SnSi<sub>7</sub> (space group I-42m, #121)
functional: GLLB-SC
calculated band-gap energy: 0.81 eV

InTi<sub>3</sub> (space group Pm-3n, #223)
functional: DFT (r2SCAN)
density of states within about 0.2 eV of the Fermi energy: 1.244 states/eV per atom
VRH shear modulus G: 59.03 GPa
isotropic Young's modulus in the Voigt–Reuss–Hill (VRH) scheme: 151.2 GPa
stiffness matrix element C11: 212.8 GPa
stiffness matrix element C12: 66.23 GPa
stiffness matrix element C44: 51.07 GPa

AgNiIn3 (space group P3m1)
functional: DFT-PBEsol
formation energy from the elements: -0.08 eV/atom

ZnRb<sub>2</sub>F<sub>4</sub> (space group I4/mmm, #139), on the lattice of Rb2CdF4
functional: hybrid DFT (HSE06)
calculated minimum direct energy gap: 7.226 eV

NiCs<sub>2</sub>F<sub>5</sub> (space group P4/mmm, #123), -2.4% uniaxial strain along [001]
functional: sX-LDA
largest on-site spin moment: 1.233 μB

LiZnAsO4 (space group I-4)
functional: MS-PBEl
hole effective mass (harmonic mean over directions): 3.418 m₀

La<sub>2</sub>Ag<sub>2</sub>SiAl (space group P3m1, #156)
functional: DFT (r2SCAN)
ρλ product along [001]: 74.16 10⁻¹⁶ Ω m²

Zn<sub>6</sub>Se<sub>2</sub>TeS<sub>3</sub> (space group P1, #1)
functional: DFT-PBEsol
formation energy from the elements: -0.68 eV/atom

GaBNP (space group P3m1, #156), -1.5% biaxial strain in the (10-10) plane
functional: TASK
calculated band-gap energy: 1.01 eV

AuSr (space group R-3m, #166)
functional: DFT (r2SCAN)
remark: without LO-TO splitting
ω<sub>max</sub>(Γ): 129 cm^-1

TaNbTiN<sub>3</sub> (space group Cm, #8)
functional: DFT-PBEsol
theoretical density: 9.802 g cm⁻³
⟨d<sub>NN</sub>⟩: 2.172 Å
length of lattice vector a: 7.539 Å
lattice parameter b: 2.913 Å
cell parameter along the c axis: 5.759 Å
lattice angle β of the conventional cell: 103.0 deg

Ga<sub>2</sub>Au<sub>2</sub>MgBa (space group P-3m1, #164)
functional: hybrid DFT (HSE06)
calculated band-gap energy: 0.00 eV